DFT results

formula, space group, system, method, remark, result
α-quartz silica, -, "Oᵢ defect, charge -1, C1 symmetry, atom: the defect's O, with 2 Si and 1 O as neighbours", r²SCAN, -, on-site IFC along the stiffest principal axis (rest of the lattice fixed) 25.3 eV/Å²; self-force constant along the middle principal axis with the rest of the lattice frozen 18.5 eV/Å²; lowest eigenvalue of the single-atom Hessian (all other atoms frozen) 5.01 eV/Å²
wurtzite zinc oxide, -, "Va_O-N_O associate, charge -1, Cs symmetry, atom: the defect's N, with 4 Zn as neighbours", r²SCAN, -, on-site IFC along the stiffest principal axis (rest of the lattice fixed) 18.3 eV/Å²; self-force constant along the middle principal axis with the rest of the lattice frozen 18.3 eV/Å²; lowest eigenvalue of the single-atom Hessian (all other atoms frozen) 16.3 eV/Å²
baddeleyite (zirconium dioxide), -, "Y_Zr-Cl_O associate, charge +4, at a 3-fold site of O, C1 symmetry, atom: the defect's Cl, with 4 O, 3 Zr and 1 Y as neighbours", r²SCAN, the structure may be metastable in r2SCAN; may depend on the cell's size and k-points, on-site IFC along the stiffest principal axis (rest of the lattice fixed) 27.8 eV/Å²; self-force constant along the middle principal axis with the rest of the lattice frozen 16.3 eV/Å²; lowest eigenvalue of the single-atom Hessian (all other atoms frozen) 14.3 eV/Å²
diamond cubic Si, Fd-3m, "C on Si's site next to interstitial N, charge -1, Cs symmetry, atom: the defect's N, with 2 Si as neighbours", r²SCAN, -, on-site IFC along the stiffest principal axis (rest of the lattice fixed) 67.1 eV/Å²; self-force constant along the middle principal axis with the rest of the lattice frozen 5.61 eV/Å²; lowest eigenvalue of the single-atom Hessian (all other atoms frozen) 0.82 eV/Å²
β-Si3N4, P63/m, "C on Si's site next to interstitial H, charge -3, C1 symmetry, atom: the defect's C, with 1 H, 2 N and 1 Si as neighbours", r²SCAN, further local modes may be missing, on-site IFC along the stiffest principal axis (rest of the lattice fixed) 54.9 eV/Å²; self-force constant along the middle principal axis with the rest of the lattice frozen 30.2 eV/Å²; lowest eigenvalue of the single-atom Hessian (all other atoms frozen) 21.9 eV/Å²
corundum (aluminum oxide), -, "Hᵢ-Hf_Al associate, charge -2, C1 symmetry, atom: the defect's H, with 1 Al and 1 Hf as neighbours", r²SCAN, -, on-site IFC along the stiffest principal axis (rest of the lattice fixed) 12.5 eV/Å²; self-force constant along the middle principal axis with the rest of the lattice frozen 11.2 eV/Å²; lowest eigenvalue of the single-atom Hessian (all other atoms frozen) 4.30 eV/Å²; harmonic zero-point energy difference (H minus D) 84 meV
zinc-blende gallium arsenide, "F4̄3m, No. 216", "N_As defect, charge 0, Td symmetry, atom: the defect's N, with 4 Ga as neighbours", r²SCAN, -, on-site IFC along the stiffest principal axis (rest of the lattice fixed) 9.85 eV/Å²; self-force constant along the middle principal axis with the rest of the lattice frozen 9.84 eV/Å²; lowest eigenvalue of the single-atom Hessian (all other atoms frozen) 9.84 eV/Å²
4H-silicon carbide, -, "Hᵢ-O_C associate, 4H polytype, charge +1, C1 symmetry, atom: the defect's H, with 2 Si as neighbours", r²SCAN, the structure may be metastable in r2SCAN, on-site IFC along the stiffest principal axis (rest of the lattice fixed) 17.7 eV/Å²; self-force constant along the middle principal axis with the rest of the lattice frozen 3.85 eV/Å²; lowest eigenvalue of the single-atom Hessian (all other atoms frozen) 3.05 eV/Å²; harmonic zero-point energy difference (H minus D) 73 meV
monoclinic hafnia, -, "Ca_Hf-C_O associate, charge +2, at a 3-fold site of O, C1 symmetry, atom: the defect's C, with 2 O, 3 Hf and 1 Ca as neighbours", r²SCAN, -, on-site IFC along the stiffest principal axis (rest of the lattice fixed) 50.1 eV/Å²; self-force constant along the middle principal axis with the rest of the lattice frozen 39.2 eV/Å²; lowest eigenvalue of the single-atom Hessian (all other atoms frozen) 8.97 eV/Å²
wurtzite gallium nitride, "P6₃mc, No. 186", "Hᵢ-Si_Ga associate, charge 0, Cs symmetry, atom: the defect's H, with 1 Si and 2 Ga as neighbours", r²SCAN, -, on-site IFC along the stiffest principal axis (rest of the lattice fixed) 11.3 eV/Å²; self-force constant along the middle principal axis with the rest of the lattice frozen 7.67 eV/Å²; lowest eigenvalue of the single-atom Hessian (all other atoms frozen) 6.43 eV/Å²; harmonic zero-point energy difference (H minus D) 81 meV
ordered Hf₀.₅Zr₀.₅O₂, "Pc, No. 7", "Oᵢ-Hᵢ associate, polar orthorhombic phase, Hf and Zr in alternate (001) planes, charge -3, C1 symmetry, atom: the defect's H, with 2 Zr, 1 Hf and 5 O as neighbours", r²SCAN, -, on-site IFC along the stiffest principal axis (rest of the lattice fixed) 9.87 eV/Å²; self-force constant along the middle principal axis with the rest of the lattice frozen 5.51 eV/Å²; lowest eigenvalue of the single-atom Hessian (all other atoms frozen) 3.44 eV/Å²; harmonic zero-point energy difference (H minus D) 68 meV
rutile germania, -, "Va_Ge-Si_Ge associate, charge -4, C1 but nearly Cs symmetry, atom: the defect's Si, with 6 O as neighbours", r²SCAN, -, on-site IFC along the stiffest principal axis (rest of the lattice fixed) 31.3 eV/Å²; self-force constant along the middle principal axis with the rest of the lattice frozen 27.5 eV/Å²; lowest eigenvalue of the single-atom Hessian (all other atoms frozen) 21.2 eV/Å²
monoclinic gallium(III) oxide, -, "Si_Ga defect, charge +1, at a 4-fold site of Ga, Cs symmetry, atom: the defect's Si, with 4 O as neighbours", r²SCAN, -, on-site IFC along the stiffest principal axis (rest of the lattice fixed) 43.7 eV/Å²; self-force constant along the middle principal axis with the rest of the lattice frozen 42.0 eV/Å²; lowest eigenvalue of the single-atom Hessian (all other atoms frozen) 37.0 eV/Å²
wurtzite aluminum nitride, "P6₃mc, No. 186", "Nᵢ-Hᵢ associate, charge 0, C1 symmetry, atom: the defect's H, with 1 N as neighbours", r²SCAN, -, on-site IFC along the stiffest principal axis (rest of the lattice fixed) 37.7 eV/Å²; self-force constant along the middle principal axis with the rest of the lattice frozen 7.66 eV/Å²; lowest eigenvalue of the single-atom Hessian (all other atoms frozen) 3.24 eV/Å²; harmonic zero-point energy difference (H minus D) 98 meV
InGaZnO₄ (IGZO), "P2/m, No. 10", "Va_Ga-Si_Ga associate, Ga and Zn ordered in rows, charge -2, C1 symmetry, atom: the defect's Si, with 4 O as neighbours", r²SCAN, -, on-site IFC along the stiffest principal axis (rest of the lattice fixed) 51.2 eV/Å²; self-force constant along the middle principal axis with the rest of the lattice frozen 38.8 eV/Å²; lowest eigenvalue of the single-atom Hessian (all other atoms frozen) 30.1 eV/Å²